Computed values

[DFT-r2SCAN] trigonal Ga4N3As [P3m1, #156], uniaxial strain ε = -1.5% along [1-100]: average lateral strain = 0.421 %
[DFT-r2SCAN] Ti2InC [P63/mmc], -0.75% uniaxial strain along [0001]: average lateral strain = 0.116 %
[DFT-r2SCAN] Mg2ZnO3 [I4/mmm], -2.4% uniaxial strain along [110]: average lateral strain = 0.730 %
[r2SCAN+rVV10] r-BN, uniaxial strain ε = -3% along [11-20]: average lateral strain = 0.280 %
[r2SCAN+D3(BJ)] monoclinic Hf2GeS4Se2 [Cm, #8], uniaxial strain ε = -1.5% along [010]: average lateral strain = 0.323 %
[DFT-HSE06] alpha-AgGaO2 [R-3m, #166], uniaxial strain ε = -1% along [11-20]: average lateral strain = 0.225 %
[r2SCAN+D3(BJ)] trigonal ordered Hf0.5Ti0.5SeTe [P-3m1, #164], uniaxial strain ε = +1% along [11-20]: average lateral strain = -0.202 %
[DFT-r2SCAN] rutile SnO2 [P42/mnm, #136], uniaxial strain ε = -1.5% along [110]: average lateral strain = 0.218 %
[DFT-r2SCAN] tetragonal Al3NP2 [P-4m2, #115], uniaxial strain ε = -1.5% along [001]: average lateral strain = 0.488 %
[DFT-r2SCAN] A15 Ta3Sn, uniaxial strain ε = -1.5% along [111] (remark: doubtful: the k-mesh, or the interpolation on it, may be too coarse): average lateral strain = 0.754 %
[r2SCAN+D3(BJ)] GeBiTe3 [R-3], +1.5% uniaxial strain along [1-100]: average lateral strain = -0.500 %
[DFT-r2SCAN] trirutile MgBi2O6, uniaxial strain ε = +1% along [001]: average lateral strain = -0.348 %
[DFT-r2SCAN] wurtzite InP [P63mc, #186], uniaxial strain ε = +0.75% along [1-100]: average lateral strain = -0.200 %
[DFT-r2SCAN] rhombohedral CsCu2BiCl6 [R-3, #148], uniaxial strain ε = -3% along [0001]: average lateral strain = 1.261 %
[DFT-r2SCAN] trigonal ordered Mg0.5Zn0.5S0.25Se0.75 [P3m1, #156], uniaxial strain ε = +2% along [11-20]: average lateral strain = -0.637 %
[DFT-r2SCAN] rhombohedral Sr2PtAl [R3m, #160], uniaxial strain ε = +2% along [11-20]: average lateral strain = -0.758 %